monoclinic ZnWO4, (001) facet, 10.0 Å thick film by LAK -> theoretical smallest valence-to-conduction band gap at the same k-point 3.870 eV
In2PN (P-4m2), neutral In vacancy, 32-atom cell by PBE -> average nearest-neighbor outward relaxation at the defect site -0.170 angstrom, maximum host-atom displacement Δr_max 0.795 angstrom
InAlBAs3 (P3m1) by PBE -> electronic density of states near the Fermi level (within about 0.2 eV) 0.056 states/eV per atom, shear modulus (VRH average) 35.25 GPa, Hill-averaged Young's modulus 89.99 GPa, elastic tensor component C11 104.4 GPa, elastic tensor component C12 43.10 GPa, elastic tensor component C13 37.83 GPa
YAl4N5 (Immm) by PET-MAD-S 1.6 (machine-learned potential) -> heat of formation -1.36 eV/atom